According to LDA, MoReTe$_{4}$ (P-6m2, No. 187) (under 3 GPa) (remark: doubtful: the k-mesh, or the interpolation on it, may be too coarse) has an electronic density of states at the Fermi level N(E$_{F}$) of 0.708 states/eV per atom.
At the r2SCAN level, MgPd$_{2}$In (Fm-3m, No. 225) shows an electronic density of states at the Fermi level N(E$_{F}$) of 0.359 states/eV per atom and an average band velocity magnitude at E$_{F}$ of 10.11 10⁵ m/s.
According to r2SCAN, Gd$_{3}$CeO$_{4}$ (Amm2, No. 38) (under 15 GPa) has an electronic density of states at the Fermi level N(E$_{F}$) of 0.630 states/eV per atom, a degree of spin polarisation around E$_{F}$ of 71.87 % and a largest single-site spin moment (m$_{max}$) of 6.980 μB.
According to LAK, TaWCN (Cm, No. 8) has an electronic density of states at the Fermi level N(E$_{F}$) of 0.070 states/eV per atom.
At the r2SCAN level, Au$_{2}$ZnSnTe$_{4}$ (I-42m, No. 121) shows an electronic density of states at the Fermi level N(E$_{F}$) of 0.134 states/eV per atom.
According to PBEsol, layered LiTiO2 (R-3m) (+0.8% uniaxial strain along [1-100]) has an electronic density of states at the Fermi level N(E$_{F}$) of 0.386 states/eV per atom, an average band velocity magnitude at E$_{F}$ of 4.427 10⁵ m/s, an elastic strain energy of 0.477 meV atom⁻¹ and a longitudinal stress in uniaxial tension (+) or compression (−) of 2.334 GPa.
At the LDA level, SnGe (P6$_{3}$/mmc, No. 194) (remark: doubtful) shows an electronic density of states at the Fermi level N(E$_{F}$) of 0.469 states/eV per atom and an average band velocity magnitude at E$_{F}$ of 10.34 10⁵ m/s.
According to rVV10, ScGe$_{2}$InTe$_{5}$ (P3m1, No. 156) has an electronic density of states at the Fermi level N(E$_{F}$) of 0.148 states/eV per atom.
According to PBEsol, SiGe (P63/mmc) has an electronic density of states at the Fermi level N(E$_{F}$) of 0.355 states/eV per atom, an average band velocity magnitude at E$_{F}$ of 11.29 10⁵ m/s, a Hill-averaged shear modulus G$_{H}$ of 28.09 GPa, an isotropic Young's modulus in the Voigt–Reuss–Hill (VRH) scheme of 75.57 GPa and a relative energy vs. the Cm polymorph of 250.4 meV atom⁻¹.
According to PBE, niggliite (PtSn) has an electronic density of states at the Fermi level N(E$_{F}$) of 0.386 states/eV per atom and an average band velocity magnitude at E$_{F}$ of 9.442 10⁵ m/s.
According to RPBE, β-Ti has an electronic density of states at the Fermi level N(E$_{F}$) of 2.313 states/eV per atom and an average band velocity magnitude at E$_{F}$ of 2.816 10⁵ m/s.
According to GFN1-xTB (tight binding), NbMoSe$_{3}$S (P3m1, No. 156) ((0001) plane strained biaxially by +1.5%) has an electronic density of states at the Fermi level N(E$_{F}$) of 1.165 states/eV per atom, an elastic strain energy of 3.773 meV atom⁻¹ and a ⟨σ$_{∥}$⟩ (tension positive) of 2.045 GPa.